formula	symmetry	system	theory	remark	result	experimental value
Ru₂PtNiSi₄	Amm2	-	OFR2	-	N(E) within ~0.2 eV of EF 0.489 states/eV per atom	-
Ti₂MoGe₆	C222	-0.5% equibiaxial strain in (001)	r²SCAN+SOC	-	V/N 15.3 Å³/atom	-
Zr4PtIn2Ga	I4/mmm	-	r²SCAN	-	V/N 20.2 Å³/atom	-
Na₅NpO₆	C2/m	under biaxial strain of +2.25% in the (100) plane, other dimensions fixed	PBEsol	-	theoretical band-gap energy 1.34 eV	-
Os₂Au₅Si	Pbam	-	LDA	-	theoretical band-gap energy 0.00 eV	-
Zr₅MoSi₄	P4/m	-	SCAN	-	R(589 nm) 51.55 %; n(589 nm) 3.412; extinction coefficient κ (λ = 589 nm) 2.950; n(193 nm) 2.141; extinction coefficient κ (λ = 193 nm) 2.416	-
fcc Fe	-	under uniaxial strain of -1% in the [110] direction	AM05	-	N(E) within ~0.2 eV of EF 1.160 states/eV per atom; Fermi-surface average of vF 3.247 10⁵ m/s; degree of spin polarisation around EF -3.02 %; maximum site-projected spin moment 2.334 μ_B; strain-induced change in total energy -31.04 meV atom⁻¹; uniaxial stress (tension positive) 11.83 GPa	unstrained Fe (γ, Fm-3m): ordered moment 0.7 μB (for Fe, neutron diffraction)
AuGaBrI₃	P1	-	rVV10	-	theoretical min. direct gap 1.604 eV	-
TaCu6Al5	Cmmm	+2.4% biaxial strain in the (001) plane	optB86b-vdW	-	N(E) within ~0.4 eV of EF 0.410 states/eV per atom	-
Pb3HgTe4	C2/c	P1 order with 42% unlike pairs	HSE06	doubtful: it includes the strain energy of another functional's geometry	configurational energy (C2/m ordering taken as zero) -7.331 meV atom⁻¹	-
LiFeO₂	I4₁/amd	90° spiral spin structure	HSE06	-	magnetization M 0.00 μ_B/atom	-
NiWSb₂	P6₃/mmc	-	PBEsol	-	V/N 18.4 Å³/atom	-
In₂B₂NAs₃	Amm2	external pressure of 6 GPa	HSEsol	-	theoretical band-gap energy 0.00 eV	-
SiSn	I4̄m2	-	revTPSS	-	N(E) within ~0.2 eV of EF 0.408 states/eV per atom; Fermi-surface average of vF 12.32 10⁵ m/s	-
GaBNP	C2/m	-	r²SCAN	doubtful	direction-averaged hole mass mh (harmonic mean) 0.451 mₑ	-
GeTa₄C₄Sn	I4̄	-	PET-OMat-S (machine-learned potential)	-	enthalpy of formation 0.38 eV/atom	-
Ti3Co5Al2	P4/mmm	+1.2% biaxial strain in the (001) plane	PBEsol+DMFT	-	largest local d moment surviving at long times in the paramagnet 0.502 μ_B; maximum instantaneous local moment of a d shell 1.604 μ_B; quasiparticle mass enhancement 1/Z 1.549	-
Ba₃SrMg₂Si₄O₁₄	Cm	under uniaxial strain of +3% in the [010] direction	r²SCAN	-	V/N 15.1 Å³/atom	-
K₂Cu	P6/mmm	-	PET-OMAD-S (machine-learned potential)	-	V/N 34.0 Å³/atom	-
GaBPAs	R3m	-1.2% equibiaxial strain in (0001)	DD-RSH-CAM	-	theoretical band-gap energy 1.16 eV	-
Y2ScAlO6	R-3	+0.8% uniaxial strain along [0001]	PBEsol	-	minimum optical phonon frequency ω_min at the Γ point (imaginary modes negative) 119.1 cm^-1; mean electronic dielectric constant ε∞ 4.493; n∞ (orientational average) 2.120; birefringence Δn (ne − no) -0.130	-
CrCo₂	Cmcm	+1% equibiaxial strain in (001)	r²SCAN	-	V/N 10.4 Å³/atom	-
FePdNi	C2/m	-	EAM (force field)	doubtful: it relaxed to a cell whose proportions differ from the given one's by over 8%; without LO-TO splitting	maximum zone-center phonon frequency (no LO-TO splitting) 255 cm^-1	-
Y2NOCl	P3m1	-	r²SCAN	-	C33 111.5 GPa; C44 35.16 GPa; Poisson's ratio (Voigt–Reuss–Hill average) 0.302; isotropic aggregate VP 5.463 km s⁻¹; isotropic aggregate VS 2.910 km s⁻¹; Debye temperature (elastic) 371.6 K	-
Nb₆NiPt	Pm3̄	-	r²SCAN+rVV10	-	N(E) within ~0.2 eV of EF 1.090 states/eV per atom	-
YIr₂In	P6₃/mmc	under uniaxial strain of +3% in the [11̄00] direction	PBEsol	-	strain-induced change in total energy 4.449 meV atom⁻¹; uniaxial stress (tension positive) 2.318 GPa	-
Ag₂AlGaSe₄	I4̄	-1.6% equibiaxial strain in (001)	PBEsol	-	direction-averaged hole mass mh (harmonic mean) 0.223 mₑ; strain-induced change in total energy 2.297 meV atom⁻¹; average in-plane stress (tensile positive) -0.939 GPa	-
UWB₄	Cmmm	under biaxial strain of +3% in the (001) plane, other dimensions fixed	BLYP	doubtful	maximum site-projected spin moment 1.107 μ_B	-
NiC2O4	P21/c	-	PBEsol	-	maximum site-projected spin moment 1.539 μ_B; median optical transition energy 5.259 eV	-
MgCdSc₃Ag	I4/mmm	+2% equibiaxial strain in (110)	TM	-	N(E) within ~0.4 eV of EF 0.993 states/eV per atom	-
Ru₃Ir₂PdNi₆	Pmm2	-	PET-OMat-S (machine-learned potential)	-	enthalpy of formation 0.14 eV/atom	-
TaMnIr6	P4/mmm	spins parallel	PBEsol	-	V/N 14.2 Å³/atom	-